Computed values

Crystal	Case	Theory	Cr-Cl distance (bond that the reaction breaks) [Å]	Cr-Cl Mayer bond order (bond that the reaction breaks)	Al-H distance (bond that the reaction breaks) [Å]	Al-H Mayer bond order (bond that the reaction breaks)	Cr-H distance (bond that the reaction forms) [Å]	Cr-H Mayer bond order (bond that the reaction forms)
TS of the ligand exchange CrO2Cl2(g) + AlH(CH3)2(g) → CrH(O)2Cl(g) + Al(CH3)2Cl(g)	singlet path, step 1 of 2	ωB97X-D3(BJ)	2.16	0.91	1.60	0.88	2.88	0.07